Calculated properties

At the scalar-relativistic MP2 level, a single gas-phase pair of neutral Li and Co atoms (lowest electronic state found, relative to the separate atoms) (remark: not checked against measurements) shows an interaction energy (1.4 Å apart) of 2.036 eV, an interaction energy (1.5 Å apart) of 1.060 eV, an interaction energy (1.6 Å apart) of 0.319 eV, an interaction energy (1.8 Å apart) of -0.654 eV and an interaction energy (2 Å apart) of -1.142 eV. At the scalar-relativistic Hartree-Fock level, an isolated pair of neutral La and W atoms (lowest electronic state found, relative to the separate atoms) (remark: not checked against measurements; lacks spin-orbit coupling, which matters here) shows an interaction energy (1.1 Å apart) of 205.9 eV, an interaction energy (1.2 Å apart) of 133.3 eV, an interaction energy (1.3 Å apart) of 87.12 eV, an interaction energy (1.4 Å apart) of 56.46 eV, an interaction energy (1.5 Å apart) of 36.59 eV and an interaction energy (1.6 Å apart) of 23.72 eV. At the scalar-relativistic CCSD(T) level, a single gas-phase pair of neutral Be and Pd atoms (lowest electronic state found, relative to the separate atoms) (remark: not checked against measurements) shows an interaction energy (1.5 Å apart) of -0.252 eV and an interaction energy (1.6 Å apart) of -1.302 eV. At the scalar-relativistic Hartree-Fock level, an isolated pair of neutral O and Ge atoms (lowest electronic state found, relative to the separate atoms) (remark: not checked against measurements) shows an interaction energy (0.45 Å apart) of 703.5 eV, an interaction energy (0.5 Å apart) of 511.9 eV, an interaction energy (0.6 Å apart) of 288.0 eV, an interaction energy (0.7 Å apart) of 172.5 eV, an interaction energy (0.8 Å apart) of 106.6 eV and an interaction energy (0.9 Å apart) of 62.99 eV. According to scalar-relativistic PBE0, a single gas-phase pair of neutral Ti and Sr atoms (lowest electronic state found, relative to the separate atoms) (remark: not checked against measurements) has an interaction energy (0.25 Å apart) of 8854.7 eV, an interaction energy (0.3 Å apart) of 5830.7 eV, an interaction energy (0.35 Å apart) of 4036.7 eV, an interaction energy (0.4 Å apart) of 2766.9 eV, an interaction energy (0.45 Å apart) of 1961.2 eV and an interaction energy (0.5 Å apart) of 1438.9 eV. According to scalar-relativistic CCSD(T), a single gas-phase pair of neutral La and Au atoms (lowest electronic state found, relative to the separate atoms) (remark: not checked against measurements) has an interaction energy (1.6 Å apart) of 22.62 eV, an interaction energy (1.8 Å apart) of 8.319 eV, an interaction energy (2 Å apart) of 1.928 eV, an interaction energy (2.2 Å apart) of -1.110 eV and an interaction energy (2.4 Å apart) of -2.552 eV. At the scalar-relativistic CCSD(T) level, an isolated pair of neutral Ca and Nb atoms (lowest electronic state found, relative to the separate atoms) (remark: not checked against measurements; less sure, as one determinant describes the pair poorly) shows an interaction energy (2 Å apart) of 1.940 eV, an interaction energy (2.2 Å apart) of 0.634 eV and an interaction energy (2.4 Å apart) of -0.082 eV. At the scalar-relativistic PBE0 level, a single gas-phase pair of neutral B and Pt atoms (lowest electronic state found, relative to the separate atoms) (remark: not checked against measurements; lacks spin-orbit coupling, which matters here) shows an interaction energy (1.4 Å apart) of -1.732 eV and an interaction energy (1.5 Å apart) of -3.925 eV. According to scalar-relativistic PBE0, an isolated pair of neutral Rb and Re atoms (lowest electronic state found, relative to the separate atoms) (remark: not checked against measurements; lacks spin-orbit coupling, which matters here) has an interaction energy (1.8 Å apart) of 7.971 eV, an interaction energy (2 Å apart) of 3.912 eV, an interaction energy (2.2 Å apart) of 2.018 eV, an interaction energy (2.4 Å apart) of 0.948 eV, an interaction energy (2.6 Å apart) of 0.325 eV and an interaction energy (2.8 Å apart) of -0.024 eV. According to scalar-relativistic r2SCAN, a single gas-phase pair of neutral O and Sr atoms (lowest electronic state found, relative to the separate atoms) (remark: not checked against measurements) has an interaction energy (0.15 Å apart) of 10077.4 eV, an interaction energy (0.2 Å apart) of 5884.8 eV, an interaction energy (0.25 Å apart) of 3776.4 eV, an interaction energy (0.3 Å apart) of 2494.1 eV, an interaction energy (0.35 Å apart) of 1700.4 eV and an interaction energy (0.4 Å apart) of 1196.8 eV. At the scalar-relativistic ωB97M-V level, a single gas-phase pair of neutral Li and K atoms (lowest electronic state found, relative to the separate atoms) (remark: not checked against measurements) shows an interaction energy (0.6 Å apart) of 117.3 eV, an interaction energy (0.7 Å apart) of 78.81 eV, an interaction energy (0.8 Å apart) of 54.76 eV, an interaction energy (0.9 Å apart) of 38.06 eV, an interaction energy (1 Å apart) of 26.18 eV and an interaction energy (1.1 Å apart) of 17.92 eV. According to scalar-relativistic LDA, a single gas-phase pair of neutral O and Mn atoms (lowest electronic state found, relative to the separate atoms) (remark: not checked against measurements) has an interaction energy (0.125 Å apart) of 9814.2 eV, an interaction energy (0.15 Å apart) of 7130.3 eV, an interaction energy (0.2 Å apart) of 4067.5 eV, an interaction energy (0.25 Å apart) of 2510.4 eV, an interaction energy (0.3 Å apart) of 1657.5 eV and an interaction energy (0.35 Å apart) of 1154.1 eV. According to scalar-relativistic PBE0, a single gas-phase pair of neutral Br and Ta atoms (lowest electronic state found, relative to the separate atoms) (remark: not checked against measurements) has an interaction energy (0.35 Å apart) of 8732.0 eV, an interaction energy (0.4 Å apart) of 5950.7 eV, an interaction energy (0.45 Å apart) of 4192.8 eV, an interaction energy (0.5 Å apart) of 3012.8 eV, an interaction energy (0.6 Å apart) of 1577.1 eV and an interaction energy (0.7 Å apart) of 876.3 eV. According to scalar-relativistic Hartree-Fock, a single gas-phase pair of neutral K and Cu atoms (lowest electronic state found, relative to the separate atoms) (remark: not checked against measurements) has an interaction energy (0.5 Å apart) of 1051.7 eV, an interaction energy (0.6 Å apart) of 558.1 eV, an interaction energy (0.7 Å apart) of 308.3 eV, an interaction energy (0.8 Å apart) of 182.4 eV, an interaction energy (0.9 Å apart) of 114.7 eV and an interaction energy (1 Å apart) of 74.79 eV. According to scalar-relativistic LDA, an isolated pair of neutral Tc and Tl atoms (lowest electronic state found, relative to the separate atoms) (remark: not checked against measurements) has an interaction energy (0.4 Å apart) of 7878.6 eV, an interaction energy (0.45 Å apart) of 5493.0 eV, an interaction energy (0.5 Å apart) of 3932.1 eV, an interaction energy (0.6 Å apart) of 2165.2 eV, an interaction energy (0.7 Å apart) of 1256.1 eV and an interaction energy (0.8 Å apart) of 740.9 eV. At the scalar-relativistic Hartree-Fock level, a single gas-phase pair of neutral Rb and Pb atoms (lowest electronic state found, relative to the separate atoms) (remark: not checked against measurements) shows an interaction energy (0.35 Å apart) of 10340.4 eV, an interaction energy (0.4 Å apart) of 7146.6 eV, an interaction energy (0.45 Å apart) of 5027.8 eV, an interaction energy (0.5 Å apart) of 3588.1 eV, an interaction energy (0.6 Å apart) of 1966.1 eV and an interaction energy (0.7 Å apart) of 1163.1 eV. According to scalar-relativistic Hartree-Fock, a single gas-phase pair of neutral H and Zn atoms (lowest electronic state found, relative to the separate atoms) (remark: not checked against measurements) has an interaction energy (1.2 Å apart) of 0.862 eV, an interaction energy (1.3 Å apart) of 0.002 eV and an interaction energy (1.4 Å apart) of -0.488 eV. According to scalar-relativistic CCSD(T), a single gas-phase pair of neutral Ti and As atoms (lowest electronic state found, relative to the separate atoms) (remark: not checked against measurements) has an interaction energy (1.3 Å apart) of 28.88 eV, an interaction energy (1.4 Å apart) of 18.26 eV, an interaction energy (1.5 Å apart) of 11.31 eV and an interaction energy (1.8 Å apart) of 0.747 eV. At the scalar-relativistic ωB97M-V level, a single gas-phase pair of neutral Te and I atoms (lowest electronic state found, relative to the separate atoms) (remark: not checked against measurements) shows an interaction energy (1.4 Å apart) of 68.28 eV, an interaction energy (1.5 Å apart) of 46.96 eV, an interaction energy (1.6 Å apart) of 31.86 eV, an interaction energy (1.8 Å apart) of 13.49 eV, an interaction energy (2 Å apart) of 4.413 eV and an interaction energy (2.2 Å apart) of 0.197 eV. At the scalar-relativistic PBE0 level, a single gas-phase pair of neutral N and I atoms (lowest electronic state found, relative to the separate atoms) (remark: not checked against measurements) shows an interaction energy (0.5 Å apart) of 779.0 eV, an interaction energy (0.6 Å apart) of 443.5 eV, an interaction energy (0.7 Å apart) of 266.3 eV, an interaction energy (0.8 Å apart) of 168.6 eV, an interaction energy (0.9 Å apart) of 109.7 eV and an interaction energy (1 Å apart) of 69.13 eV. At the scalar-relativistic CCSD(T) level, a single gas-phase pair of neutral Sr and I atoms (lowest electronic state found, relative to the separate atoms) (remark: not checked against measurements) shows an interaction energy (1.5 Å apart) of 46.26 eV, an interaction energy (1.6 Å apart) of 33.00 eV, an interaction energy (1.8 Å apart) of 16.24 eV, an interaction energy (2 Å apart) of 6.883 eV, an interaction energy (2.2 Å apart) of 1.759 eV and an interaction energy (2.4 Å apart) of -0.958 eV. At the scalar-relativistic LDA level, an isolated pair of neutral Fe and Pb atoms (lowest electronic state found, relative to the separate atoms) (remark: not checked against measurements; lacks spin-orbit coupling, which matters here) shows an interaction energy (1 Å apart) of 184.9 eV, an interaction energy (1.1 Å apart) of 119.9 eV, an interaction energy (1.2 Å apart) of 77.11 eV, an interaction energy (1.3 Å apart) of 48.74 eV, an interaction energy (1.4 Å apart) of 30.75 eV and an interaction energy (1.5 Å apart) of 19.08 eV. According to scalar-relativistic LDA, a single gas-phase pair of neutral He and Cr atoms (lowest electronic state found, relative to the separate atoms) (remark: not checked against measurements) has an interaction energy (0.05 Å apart) of 9665.1 eV, an interaction energy (0.07 Å apart) of 6128.0 eV, an interaction energy (0.1 Å apart) of 3632.5 eV, an interaction energy (0.125 Å apart) of 2565.4 eV, an interaction energy (0.15 Å apart) of 1907.0 eV and an interaction energy (0.2 Å apart) of 1152.0 eV. According to scalar-relativistic CCSD(T), a single gas-phase pair of neutral C and Ir atoms (lowest electronic state found, relative to the separate atoms) (remark: not checked against measurements) has an interaction energy (0.2 Å apart) of 7284.4 eV, an interaction energy (0.25 Å apart) of 4468.0 eV, an interaction energy (0.3 Å apart) of 2920.9 eV, an interaction energy (0.35 Å apart) of 1967.8 eV, an interaction energy (0.4 Å apart) of 1360.7 eV and an interaction energy (0.45 Å apart) of 967.6 eV.